Simulation summary

At the DFT-PBEsol level, a (100)-oriented MgLaCuGa2 surface (I-4m2) (8.5 Å thin film) shows an E_vac − EF of 3.15 eV.
At the DFT-r2SCAN level, a (11-20)-oriented Sr3Ni3Ga4 surface (R3m) (15.4 Å thin film) shows an E_vac − EF of 2.94 eV.
At the HISS level, the (0001) surface of Ni2AgIn2 (P-3m1) (10.4 Å film) shows an E_vac − EF of 4.24 eV.
According to DFT-HSE06, a (11-20)-oriented Zr2S surface (P-3m1) (14.1 Å thin film) has an E_vac − EF of 3.20 eV.
According to BEEF-vdW, a (100)-oriented TiAgIn surface (C2/m) (14.3 Å thin film) (remark: doubtful) has an E_vac − EF of 4.22 eV.
According to DFT-r2SCAN, the (11-20) surface of La4Zn3Ga (R-3m) (13.1 Å film) (remark: doubtful: the cell's symmetry or starting geometry may have kept it from a lower structure) has an E_vac − EF of 3.10 eV.
At the DFT (LDA) level, a (11-20)-oriented YAuSi surface (P63mc) (10.6 Å thin film) (remark: doubtful) shows an E_vac − EF of 4.30 eV.
According to optB88-vdW, a neutral sulfur-on-selenium antisite defect (S_Se) (site 2 of 5) in a sheet of Hf2TaSSe5 (periodic cell with 27 atoms) (remark: doubtful) has an E_vac − EF of 5.09 eV.
At the DFT-PBEsol level, a film with its surfaces parallel to the (110) planes of HfTa2Mn3 (≈9 Å thick, Mn → Re substitution at the outermost Mn sites) shows an E_vac − EF of 4.90 eV.
According to DFT-PBEsol, a (100)-oriented NbPd2 surface (I4/mmm) (5.0 Å thin film) has an E_vac − EF of 4.47 eV.
According to DFT (LDA), a (10-10)-oriented NiAs-type cobalt(II) sulfide surface (11.4 Å thin film) has an E_vac − EF of 5.44 eV. In experiments on CoS (P63/mmc), the work function is 4.21 eV (powder, UPS).
According to r2SCAN+SOC, a neutral chlorine-on-zirconium antisite defect (Cl_Zr) in a sheet of zirconium monochloride (periodic cell with 36 atoms) (remark: doubtful) has an E_vac − EF of 4.50 eV.
At the HISS level, a (110)-oriented Y2PtIn surface (P4/mmm) (7.5 Å thin film) shows an E_vac − EF of 3.56 eV.
According to mTASK, a (10-10)-oriented Zr2Ni4GaSb surface (P-3m1) (3.6 Å thin film) has an E_vac − EF of 2.81 eV.
At the DFT-HSE06 level, a (10-11)-oriented Mo6Ni7 surface (R-3m) (4.0 Å thin film) shows an E_vac − EF of 4.33 eV.
According to DFT-PBEsol, a (110)-oriented BaLa3 surface (P4/mmm) (10.5 Å thin film) has an E_vac − EF of 2.64 eV.
At the r2SCAN+D3(BJ) level, a (110)-oriented TaAu4 surface (I4/mmm) (4.1 Å thin film) shows an E_vac − EF of 4.93 eV.
At the DFT-r2SCAN level, a (010)-oriented Ca2LaIr surface (Pnma) (9.6 Å thin film) shows an E_vac − EF of 2.62 eV.
According to DFT-PBEsol, an ultrathin sheet of titanium disulfide (remark: doubtful) has an E_vac − EF of 5.74 eV.
According to DFT-HSE06, the (101) surface of Ba5Sr4Mg (P4/mmm) (12.9 Å film) has an E_vac − EF of 2.41 eV.
At the TM level, a (110)-oriented La5As4S surface (I4/mmm) (9.1 Å thin film) shows an E_vac − EF of 3.08 eV.
At the DFT-HSE06 level, the (10-10) surface of Sc2Mn3Ge (P63/mmc) (12.7 Å film) (remark: doubtful) shows an E_vac − EF of 3.30 eV.
At the DFT (LDA) level, the (010) surface of AuAsTe (Cm) (6.0 Å film) shows an E_vac − EF of 5.10 eV.
At the DFT-r2SCAN level, the (11-20) surface of SrLaTeSe (R3m) (6.6 Å film) shows an E_vac − EF of 2.48 eV.
At the DFT-PBEsol level, a film with its surfaces parallel to the (001) planes of ordered Sc0.6Ga0.4N (approx. thickness: 8 Å, orientation: {110} (parent cubic basis)) shows an E_vac − EF of 3.10 eV.
At the DFT (LDA) level, the (100) surface of Ti3Sb (I4/mcm) (10.4 Å film) shows an E_vac − EF of 4.20 eV.
According to DFT-PBEsol, a (110)-oriented MgTiIrGa surface (F-43m) (6.6 Å thin film) has an E_vac − EF of 4.10 eV.
According to optB88-vdW, the (110) surface of YMn4Si2 (Cmmm) (14.7 Å film) has an E_vac − EF of 4.88 eV.
According to HISS, a (100)-oriented gadolinium ditelluride surface (P4/nmm) (6.6 Å thin film) has an E_vac − EF of 4.50 eV.
According to DFT-HSE06, a film with its surfaces parallel to the (100) planes of Y2NBi (~11 Å thick, indexed on the ordered crystal's axes, outermost Y replaced by La) has an E_vac − EF of 2.91 eV.
At the DFT-r2SCAN level, a film with its surfaces parallel to the (010) planes of Hf2S3 (≈11 Å thick, S → Se substitution at the outermost S sites) shows an E_vac − EF of 4.03 eV.
At the DFT-r2SCAN level, a (10-11)-oriented NiSn surface (P6/mmm) (5.2 Å thin film) shows an E_vac − EF of 4.46 eV.